DFT results

- alpha-zinc orthovanadate, titanium at the zinc position (Ti(Zn)) (site 2 of 2), 1 out of 6: mBEEF (remark: doubtful: it includes the strain energy of another functional's geometry) substitution energy -3.1 eV
- titanium copper antimonide TiCu2Sb in P4/mmm, germanium at the antimony position (GeSb), 1 out of 8: r2SCAN meta-GGA substitution energy -0.3 eV
- CaOF in C2/m, chlorine at the oxygen position (ClO), 1 out of 8: DFT (PBEsol) substitution energy 1.9 eV
- SnSSe in P63mc, In substituting for Sn, 1 in 8: r2SCAN+D3(BJ) substitution energy 0.4 eV